First-principles data

## Al₃C₂GaO₂ in Fmm2, orthorhombic, -1.6% uniaxial strain along [010]
r²SCAN results
volume: 11.3 Å³/atom

## K₄O₆SSe in P3m1, trigonal, -2% biaxial strain in the (0001) plane
GGA-PBEsol results
remark: without LO-TO splitting
highest Γ-point phonon frequency: 948 cm^-1